First-principles data

Crystal, Symmetry, Case, Functional, Remark, Heat of formation [eV per atom]
AgAuAl2S4, P3m1, 3 + 3 superlattice, DFT (PBEsol), -, -0.7
stannite Cu2CdGeSe4, I-42m, -, DFT (PBEsol), -, -0.3
AlCd2Mg, "Cmcm, orthorhombic", -, SG4, doubtful: it includes the strain energy of another functional's geometry, 0.0
Ca6Sn2O, P-3m1, -, DFT (r2SCAN), -, -1.2